When an H-decorated N dangling bond with two Si neighbours near the interface of Si3N4 on the polar surfaces of GaN (3.3 Å into the amorphous Si3N4 from interface 1, the Ga face, (0001), of GaN against Si3N4) is calculated with HSE06 (remark: one site in one model; a lower structure may be missing; a form with H as a separate proton is probably lower; not checked against measurements), the binding energy Eb referenced to an isolated H atom, positive for a bound state, with the defect charge unchanged at 0 is 4.78 eV and the binding energy of H in the p-type limit (EF at the GaN VBM, free-atom reference, positive if bound) is 4.63 eV. When a Si3≡C• dangling bond near the SiO2/4H-SiC polar-face interfaces, model 4 (0.9 Å into the 4H-SiC from interface 2, the C face, (000-1), of 4H-SiC against SiO2) is calculated with TASK (remark: one site in one model; the same calculation in HSE06 failed its lab check), the 0/-1 trap level above the valence band edge of 4H-SiC is 1.30 eV. When an ordered alloy with La on 1 of 16 Cu sites in Cu in Fm-3m (neutral Cu15La cell of symmetry Im-3m, in tension along [110], other stresses relaxed) is calculated with PBEsol, the true tensile stress at 1% strain is 0.70 GPa, the true tensile stress at 2.5% strain is 1.39 GPa, the true tensile stress at 3.8% strain is 1.70 GPa, the true tensile stress at 4.4% strain is 1.74 GPa, the true tensile stress at 5% strain is 1.81 GPa and the true tensile stress at 5.3% strain is 1.77 GPa. We ran harmonic transition-state theory on rev-vdW-DF2 on the reaction Si3H8* → SiH3SiHSiH3* + H* on Si-terminated IrSi(011) (axes b < a < c) precovered with 2.5 CH2CHCH2 per nm² (1.57 nm² cell) (remark: this method missed its lab check on clean surfaces' barriers; the layer rearranges into a higher form than its reference, and a lower one may exist; an adsorbate has partly split) and found that its log10 of the backward rate constant in site⁻¹ s⁻¹ at 300 °C and unit coverages is -5.3. We ran RPBE at r2SCAN's lattice on the vacancy-H pair (v_As–H_i) in c-boron monoarsenide (charge +1, C3v symmetry, local vibrational mode: the 2nd highest of 3 found about its light atoms, a bend or wag of H across its bond to B, 2-fold degenerate) and found that its harmonic frequency calculated in the 64-atom host supercell with one k-point is 819 1/cm. We ran r2SCAN on an O atom (bonded to 2 In and 2 Ga; to 1 In and 2 Ga without the defect; 3.07 Å from the defect) at an O vacancy (charge 0; the missing O was bonded to 2 In and 1 Ga; nearest metals Ga at 1.6 Å, In at 2.0 Å, In at 2.3 Å, In at 3.6 Å and In at 3.7 Å) in amorphous indium gallium oxide with an atomic In:Ga ratio of 1:1 (remark: not checked against measurements; a learned potential made the glass; with the core hole its sign may differ) and found that its O 1s binding energy shift in the initial-state approximation, relative to the O mean in the pristine film is 0.41 eV and its change in the atom's initial-state O 1s binding energy on introducing the defect is -0.02 eV. We ran HSE06 on the P-Y pair (PSi–YZr) in zirconium orthosilicate in I41/amd, no. 141 (charge +1, spin 1/2, about Cs symmetry, nucleus: Zr with 8 O at 2.06 to 2.28 Å, 2.28 Å from the atom with the most spin) (remark: the isotropic part is numerically unsure by about 3 MHz; the isotropic part lacks core polarization) and found that its ⁹¹Zr principal hyperfine coupling constant of smallest magnitude is 6.17 MHz, its zirconium-91 principal hyperfine coupling (intermediate in magnitude) is 6.60 MHz and its zirconium-91 principal hyperfine coupling (largest in magnitude) is 7.51 MHz. When the third transition state in the aqueous cleavage of the Si-Ge bond of Si(OH)2-Ge on an edge of a ten-atom cage cut from silicon and capped with H, as on a (100) face, with Si elsewhere (a cluster model of SiGe) by F⁻ (3 further explicit waters, etchant at 1 mol/L, associative path; at this point: H transfer) is calculated with B3LYP-D4/C-PCM, the internuclear distance of the scissile Si–Ge bond to the leaving group is 4.144 Å and the modulus of the imaginary frequency ωi is 1441 1/cm. We ran r2SCAN+rVV10 on isolated Pd(ads) at step B (triangular microfacet) of Ag(111) (remark: this method missed its lab check on barriers) and found that its energy barrier for adatom hops across the upper terrace is 0.042 eV, its ledge diffusion barrier, hopping at the foot of the step is 0.419 eV, its activation energy for hopping down over the step edge, starting at the upper edge is 0.712 eV, its Ehrlich–Schwöbel barrier via hopping (saddle-point energy at the step minus that on the terrace) is 0.660 eV, its push-out barrier for step descent, from the upper edge is 0.040 eV and its ES barrier for descent by exchange, E_saddle(step) − E_saddle(terrace) is -0.011 eV. When Al(N(CH3)2)I2 adsorbed on Al/Cu-terminated θ-CuAl2(101) is calculated with detailed balance with unit sticking on r2SCAN+rVV10//rev-vdW-DF2 (remark: the same calculation in rev-vdW-DF2 missed its lab check on binding energies), the log10(k_des/s⁻¹) at 200 °C is -8.1, the log10(k_des/s⁻¹) at 300 °C is -3.5 and the log10(k_des/s⁻¹) at 400 °C is -0.3. When the reaction NiCp2(g) + HCHO(g) → Ni(s) + 2 CpH(g) + CO(g) is calculated with ωB97M-V with measured sublimation enthalpies (remark: this method missed its lab check), the ΔrH(298 K) is -0.75 eV. We ran RPBE + transition-state theory with a kT/h prefactor on an O vacancy near the HfO2/SiO2/Si0.75Ge0.25(001) interface (Si0.75Ge0.25 strained to Si) (2.6 Å into the amorphous SiO2 from interface 1, the upper (001) face of Si0.75Ge0.25 against SiO2, total charge 0, reaction: among the atoms of Si-Si + HF, a step that breaks F-H and forms Hf-O, O-Hf, Si-H and Si-F) (remark: one path at one site in one model; a more direct path may be much lower; the reactants have a lower arrangement; not checked against measurements) and found that its lg(kf/s⁻¹), ZPE-corrected, at 125 °C is 6.6 and its lg(kf/s⁻¹), ZPE-corrected, at 400 °C is 9.4. When the fifth intermediate in the aqueous oxidation of the Ge-Si bond of Ge(OH)3-SiH3 (a cluster model of SiGe) by peracetic acid with HF (3 further explicit waters, etchant at 1 mol/L, its parts already together, multistep oxidation; at this point: with the bond broken and nothing in its place) is calculated with B3LYP-D4/C-PCM, the internuclear distance of the scissile Ge–Si bond to the leaving group is 6.322 Å. We ran RPBE on stannic oxide in P42/mnm, no. 136 (rutile-type structure, in shear on (110) along [001], other stresses relaxed) (remark: not checked against measurements) and found that its engineering shear strain γ at the ideal shear strength is 28 %. When gaseous PCl2(OEt) (name: dichloro(ethoxy)phosphine) is calculated with binary-encounter-Bethe (BEB) theory on G0W0 levels//ωB97X-D3(BJ) (remark: not checked against measurements), the total cross section for ionization by electron impact at 12 eV is 0.326 Å², the total cross section for ionization by electron impact at 15 eV is 2.12 Å², the total cross section for ionization by electron impact at 20 eV is 6.01 Å², the total cross section for ionization by electron impact at 30 eV is 11.7 Å², the total cross section for ionization by electron impact at 50 eV is 16.3 Å² and the total cross section for ionization by electron impact at 70 eV is 17.2 Å². When interstitial Mg (Mg_i) in Al8SbAs7 in F-43m, no. 216 (an ordered alloy) is calculated with DD-RSH-CAM (remark: a lower state may be missing; this method missed its lab check), the highest stable charge state is 2 e. When a short-circuited TiN(111)/Al0.67Sc0.33N(0001)/TiN(111) capacitor with a wurtzite film and Ti-terminated electrodes (8 cation planes thick, ordered alloy with zigzag chains of the rarer cation, rock-salt TiN strained to fit the film, abrupt single-domain model, with W in place of the metal of the electrode's first plane at its top interface) is calculated with r2SCAN+rVV10 (remark: not checked against measurements; the electrode is strained by up to 5.6%; an electrode reconstructed), the ΦBn(P↑) − ΦBn(P↓), averaged over both interfaces is -0.16 eV, the ΔE (Pup state minus P_down state) is -1.03 J/m² and the top-electrode voltage that equalises the energies of the two polarisation states (to first order) is 0.45 V. We ran r2SCAN on a Ga atom (bonded to 4 O; 2.97 Å from the defect) at interstitial H (charge -1; as H on metal; nearest metals Ga at 1.5 Å, Ga at 2.4 Å, Ga at 2.6 Å, Ga at 3.0 Å and Ga at 3.1 Å) in amorphous gallium zinc oxide with an atomic Ga:Zn ratio of 5:1 (remark: such values missed their lab check; a learned potential made the glass; usually not the lowest form at this charge) and found that its C_Q(⁷¹Ga) is 10.9 MHz and its EFG tensor asymmetry is 0.86. We ran HSE06 on r2SCAN+rVV10 geometries on scandium-substituted rock-salt MgO with 2 Mg vacancies, 4 Sc for Mg per 16 formula units (lowest arrangement found, stress-free, space group C2/m) (remark: not checked against measurements) and found that its calculated band gap Eg is 6.26 eV. When a SnS-type SnGeSeTe monolayer with Ge and Te on top and Sn and Se on the bottom (in a form with no polar shift, on the polar form's lattice) is calculated with r2SCAN+rVV10 (remark: not checked against measurements), the relative energy (polar phase set to zero) is 103.15 meV per 4-atom cell. We ran r2SCAN on an added hydrogen atom in amorphous Ta4N (in one cell, at the highest saddle of the easiest endless path, with nearby atoms Ta 1.89, Ta 1.90, Ta 1.92 Å away) (remark: a learned potential made the glass) and found that its H Bader charge is -0.62 e, its rough estimate of the partial volume of hydrogen is 3.2 Å³ and its largest displacement of any host atom (here Ta) is 0.16 Å. When titanium substituting for Al at the Σ11 (113)[1-10] symmetric tilt grain boundary in L1₂ Al3Sc (1.81 solute atoms per nm²) is calculated with PBEsol (remark: the functionals differ on the solute's moment), the magnetic moment of the Ti solute is 0.77 μ_B. When gaseous ZrBr2 (name: zirconium dibromide) is calculated with binary-encounter-Bethe (BEB) theory on G0W0 levels//ωB97X-D3(BJ) (remark: not checked against measurements), the ionization rate constant Kiz for Maxwellian electrons at Te = 2 eV is 9.6e-16 m³/s, the ionization rate constant Kiz for Maxwellian electrons at Te = 3 eV is 6.1e-15 m³/s, the ionization rate constant Kiz for Maxwellian electrons at Te = 5 eV is 3.1e-14 m³/s and the ionization rate constant Kiz for Maxwellian electrons at Te = 10 eV is 1.3e-13 m³/s. When gaseous InPhCl2 (name: dichloro(phenyl)indium) is calculated with binary-encounter-Bethe (BEB) theory on G0W0 levels//ωB97X-D3(BJ) (remark: this method missed its lab check), the maximum total ionisation cross section by electron impact is 24.4 Å². When a bilayer of GaSe-type GaInSe2 (Se-Ga-In-Se from the bottom) sliding from AbbA BccB to AbbA CaaC stacking (sites lettered from the bottom, anions in capitals) is calculated with r2SCAN+rVV10, the lattice const. (fixed to the 1L value) is 3.873 Å. We ran rev-vdW-DF2//r2SCAN+rVV10 on the etch step *Y + *OH + HF(g) → *Y-F + H2O(g) (HF turning OH into H2O; once the site has reacted with 1 HF) on pristine (111) facet of bixbyite-phase Y2O3 (1.94 nm² cell) (remark: not checked against measurements; a higher saddle may lie on the way; the barrier may be largely the molecule's release from another site) and found that its forward barrier from the adsorbed state is 1.02 eV, its ΔE‡ measured from the separated reactants is -0.08 eV and its reverse activation energy relative to the adsorbed products is 1.26 eV. We ran HSE06 on an Ir dopant on a B site (IrB) in zinc blende boron monophosphide and found that its ZPL energy for electron capture by the +1 charge state is 1.15 eV. When Mg on Zr's site next to Y on Zr's site in monoclinic ZrO2 in P21/c (in its lowest form at each charge) is calculated with r2SCAN (remark: the pair may not be bound; not checked against measurements), the trace of the relaxation volume tensor for q = -3, EF at the VBM is 10.3 Å³, the V_rel (q = -3, EF = CBM) is 9.9 Å³, the formation energy shift per percent of tensile biaxial (001) strain, q = -3, at EF = EV is -198 meV/% and the strain derivative of the defect formation energy under uniaxial tension along [100], charge state -3, Fermi level at the VBM is -160 meV/%. When fluorine trapped by the nitrogen vacancy in vanadium mononitride in P-6m2, no. 187 is calculated with RPBE on rescaled r2SCAN geometries (remark: not checked against measurements), the log₁₀ cv for 50% F trapping at 100 °C (cv in vacancies per host atom) is -70.3, the log₁₀ cv for 50% F trapping at 400 °C (cv in vacancies per host atom) is -39.3 and the log₁₀ cv for 50% F trapping at 800 °C (cv in vacancies per host atom) is -25.0. When C on O's site next to Ti on Ga's site in β-Ga2O3 in C2/m (charge 0, spin 1/2, on the Ga site with 6 O at a mean 2.00 Å and the O site with 3 Ga at a mean 1.87 Å, about Cs symmetry, nucleus: O with 3 Ga at 1.84 to 1.96 Å, 3.02 Å from the atom with the most spin) is calculated with HSE06 (remark: this charge is never the stable one), the oxygen-17 hyperfine interaction tensor eigenvalue closest to zero is -4.89 MHz, the ¹⁷O A-tensor eigenvalue of intermediate magnitude is -4.93 MHz, the ¹⁷O principal hyperfine coupling constant (largest in magnitude) is -16.4 MHz and the core contribution to the ¹⁷O Fermi contact term is 2.98 MHz. When the C-Mg pair (CO–MgAl) in α-aluminium oxide (charge +1, atom: C with 2 O at 1.55 to 1.59 Å, 2 Al at 2.02 to 2.06 Å and 1 Mg at 2.13 Å, part of the defect) is calculated with r2SCAN ΔSCF (remark: such values missed their lab check; less sure, as charge may have moved towards the hole), the ΔEB(C 1s) relative to C_Al (q = +1) is -5.77 eV and the final-state contribution to the C 1s core-level shift relative to C on the Al site in charge state +1 is -0.35 eV. When the reaction AsH3(g) → AsH2* + H* (dissociative adsorption; AsH2 goes to the Ga atom and H to the As atom) at two bonded surface atoms (bare Ga and bare As) on clean GaAs(110) surface under −3.0% in-plane strain (1.27 nm² cell) is calculated with r2SCAN+rVV10, the Bader net atomic charge on the reacting Ga atom, transition state is 0.74 e and the Bader net atomic charge on the reacting H atom, transition state is -0.15 e.